At the r2SCAN+rVV10 level, ZnBe2Se3 (Cc) shows an average volume per atom of 18.8 Å³/atom.
At the r2SCAN+rVV10 level, the (100) surface plane of AgTe5 (No. 63) shows a surface energy per unit area of 0.36 J m-2.
According to DFT-r2SCAN, the (110) surface plane of TiSn2O4 (No. 135) has an ionization potential of 4.95 eV.
According to DFT-r2SCAN, Ca5Al5Sn (No. 187) has an average volume per atom of 25.3 Å³/atom.
According to DFT-r2SCAN, the (130) surface plane of CaNi3Al2 (No. 65) (no spin) has a surface energy per unit area of 1.49 J m-2.
At the r2SCAN+U level, BaCuO2(O2) (No. 2) shows an elongation of the Wulff polyhedron of 1.183, a flatness of the equilibrium crystal habit of 1.39, an area fraction of the dominant facet family in the Wulff shape of 35 %, a mean surface energy of the equilibrium morphology of 0.37 J m-2, an energy of formation for a particle 5 nanometres in size of -1.273 eV per atom and a degree of sphericity of the equilibrium crystal habit of 0.82.
According to DFT-r2SCAN, Ga2AlAsTe3 (No. 8) has a computed energy band gap of 0.97 eV.
According to DFT-r2SCAN, Hf3Re2Ag (No. 123) has an E_form of -0.30 eV per atom.